DFT results

compound & space group & system & theory & remark & result \\
\hline
ZrAuGa & P63/mmc & neutral Au vacancy, Au-rich & r2SCAN & - & unrelaxed E$_{form}$ 2.26 eV; total moment difference (final − initial) 0.7 Bohr magnetons \\
Ba$_3$MgNb$_2$O$_9$ & P$\bar{3}$m1 & neutral oxygen vacancy (VO), Wyckoff 3e, x = 0.5, y = 0, z = 0, oxygen-rich growth conditions & r2SCAN & - & unrelaxed E$_{form}$ 6.69 eV; total moment difference (final − initial) 0.0 Bohr magnetons \\
Sr$_{10}$(PO$_4$)$_6$S & P$\bar{3}$ & neutral strontium vacancy (VSr), under Sr-rich growth conditions, lattice site 2d (1/3, 2/3, 0.52) & r2SCAN & - & unrelaxed E$_{form}$ 9.99 eV \\
Sc$_2$(SO$_4$)$_3$ & R$\bar{3}$c & neutral scandium vacancy (VSc), μ_Sc at the Sc-rich limit & r2SCAN & - & unrelaxed E$_{form}$ 16.52 eV; total moment difference (final − initial) 3 Bohr magnetons \\
PrSbTe & P4/nmm & neutral praseodymium vacancy (VPr), μ_Pr at the Pr-rich limit & r2SCAN+rVV10 & - & unrelaxed E$_{form}$ 6.62 eV; change in total magnetization ΔM (4f moments not counted) 0.0 Bohr magnetons \\
BaMnSb$_2$ & I4/mmm & neutral antimony vacancy (VSb), 4c position, (x, y, z) = (0, 0.5, 0), antimony-rich environment & r2SCAN+rVV10 & Another defect let the crystal relax to a form that is 7 meV per atom lower, so the crystal may be unstable, though in a metal so small a gain may come from the sampling of k-points & unrelaxed E$_{form}$ 1.16 eV; total moment difference (final − initial) 0.0 Bohr magnetons \\
SrP$_2$ & P2$_1$/c & neutral phosphorus vacancy (VP), Wyckoff 4e, x = 0.29, y = 0.63, z = 0.93, phosphorus-rich growth conditions & r2SCAN & - & unrelaxed E$_{form}$ 1.66 eV; total moment difference (final − initial) 1 Bohr magnetons \\
SrP & P-62m & neutral Sr vacancy, site 3f at 0.3 0 0, Sr-rich & r2SCAN+rVV10 & - & unrelaxed E$_{form}$ 4.72 eV \\
Zr$_3$Al$_4$C$_6$ & R$\bar{3}$m & neutral aluminum vacancy (VAl), 6c position, (x, y, z) = (0, 0, 0.23), aluminum-rich environment & r2SCAN & - & unrelaxed E$_{form}$ 7.00 eV; total moment difference (final − initial) 0.0 Bohr magnetons \\
SrPtIn$_2$ & Cmcm & neutral strontium vacancy (VSr), μ_Sr at the Sr-rich limit & r2SCAN & - & unrelaxed E$_{form}$ 2.79 eV; total moment difference (final − initial) 0.0 Bohr magnetons \\
CaGa$_4$O$_7$ & C2/c & neutral gallium vacancy (VGa), Wyckoff site 8f, x = 0.12, y = 0.44, z = 0.74, Ga-rich chemical potential & r2SCAN & - & unrelaxed E$_{form}$ 10.73 eV; total moment difference (final − initial) 1 Bohr magnetons \\
Ag$_6$SiO$_4$(SO$_4$) & I4$_1$/amd & neutral silver vacancy (VAg), Wyckoff 8e, x = 0, y = 0.25, z = 0.11, silver-rich growth conditions & r2SCAN & - & unrelaxed E$_{form}$ 0.73 eV \\
Co$_3$GaAl$_2$ & P4/mmm & neutral cobalt vacancy (VCo), at (0, 0, 0.33), Wyckoff 2g, in the Co-rich regime & r2SCAN & - & unrelaxed E$_{form}$ 0.98 eV; total moment difference (final − initial) 0.9 Bohr magnetons \\
Cu$_2$MnSiSe$_4$ & Pmn2$_1$ & neutral manganese vacancy (VMn), μ_Mn at the Mn-rich limit & r2SCAN & - & unrelaxed E$_{form}$ 2.22 eV \\
CaNi$_2$Si & P6$_3$/mmc & neutral nickel vacancy (VNi), μ_Ni at the Ni-rich limit & r2SCAN & - & unrelaxed E$_{form}$ 1.15 eV; total moment difference (final − initial) 0.0 Bohr magnetons \\
YCoGe & Pnma & neutral Co vacancy, Co-rich & r2SCAN & - & unrelaxed E$_{form}$ 0.77 eV; total moment difference (final − initial) 1.8 Bohr magnetons \\
NiNb$_3$S$_6$ & P6$_3$22 & neutral sulfur vacancy (VS), μ_S at the S-rich limit & r2SCAN & - & unrelaxed E$_{form}$ 3.58 eV; total moment difference (final − initial) 0.4 Bohr magnetons \\
NbPd$_9$Cu$_2$ & P4/mmm & neutral copper vacancy (VCu), μ_Cu at the Cu-rich limit & r2SCAN & - & unrelaxed E$_{form}$ 1.34 eV; total moment difference (final − initial) 0.0 Bohr magnetons \\
TiO & P-62m & neutral O vacancy, O-rich & r2SCAN+U & - & unrelaxed E$_{form}$ 6.16 eV; total moment difference (final − initial) 0.0 Bohr magnetons \\
L12 Ni$_3$Ge & Pm$\bar{3}$m & neutral nickel vacancy (VNi), μ_Ni at the Ni-rich limit & r2SCAN & - & unrelaxed E$_{form}$ 1.24 eV; total moment difference (final − initial) 0.0 Bohr magnetons \\
Nb2SnC MAX phase & P63/mmc & neutral Nb vacancy, Nb-rich & r2SCAN & - & unrelaxed E$_{form}$ 2.92 eV; total moment difference (final − initial) 0.0 Bohr magnetons \\
sodalite-type Mg$_4$P$_6$N$_{12}$S & - & neutral sulfur vacancy (VS), μ_S at the S-rich limit & r2SCAN & - & unrelaxed E$_{form}$ 5.30 eV; total moment difference (final − initial) 0.0 Bohr magnetons \\
Na2Zn2O3 & P43212 & neutral Na vacancy, Na-rich & r2SCAN & - & unrelaxed E$_{form}$ 4.02 eV \\
Sc$_2$Zr$_2$N$_3$ & C2/m & neutral zirconium vacancy (VZr), μ_Zr at the Zr-rich limit & r2SCAN & - & unrelaxed E$_{form}$ 4.13 eV; total moment difference (final − initial) 0.0 Bohr magnetons \\
scheelite-type SrZnF$_4$ & - & neutral zinc vacancy (VZn), μ_Zn at the Zn-rich limit & r2SCAN & - & unrelaxed E$_{form}$ 10.27 eV; total moment difference (final − initial) 2 Bohr magnetons \\
BaLa$_2$In$_2$O$_7$ & P4$_2$/mnm & neutral lanthanum vacancy (VLa), μ_La at the La-rich limit & r2SCAN & - & unrelaxed E$_{form}$ 14.86 eV; total moment difference (final − initial) 1 Bohr magnetons \\
Ge$_2$Sb$_2$Se$_5$ & P$\bar{3}$m1 & neutral selenium vacancy (VSe), under Se-rich growth conditions, lattice site 2d (1/3, 2/3, 0.8) & r2SCAN+rVV10 & - & unrelaxed E$_{form}$ 2.42 eV; total moment difference (final − initial) 0.0 Bohr magnetons \\
YAG (Y$_3$Al$_5$O$_{12}$) & Ia$\bar{3}$d & neutral aluminum vacancy (VAl), 24d (0.38, 0, 0.25), Al-rich chemical potentials & r2SCAN & - & unrelaxed E$_{form}$ 13.23 eV; total moment difference (final − initial) 1 Bohr magnetons \\
La$_3$HfBi$_5$ & P6$_3$/mcm & neutral hafnium vacancy (VHf), μ_Hf at the Hf-rich limit & r2SCAN+rVV10 & - & unrelaxed E$_{form}$ 2.28 eV \\
MgHgS$_2$ & P3m1 & neutral sulfur vacancy (VS), Wyckoff position 1a at (0, 0, 0.63), S-rich limit & r2SCAN & - & unrelaxed E$_{form}$ 2.98 eV; total moment difference (final − initial) 0.0 Bohr magnetons \\
zircon GdVO$_4$ & - & neutral gadolinium vacancy (Vac$_{\mathrm{Gd}}$), μ_Gd at the Gd-rich limit & r2SCAN & - & unrelaxed E$_{form}$ 17.04 eV; total moment difference (final − initial) 6 Bohr magnetons \\
Y$_5$TiN$_6$ & C2/m & neutral nitrogen vacancy (VN), Wyckoff position 8j (0.24, 0.34, 0.74), N-rich limit & r2SCAN & - & unrelaxed E$_{form}$ 4.43 eV; total moment difference (final − initial) 0.0 Bohr magnetons \\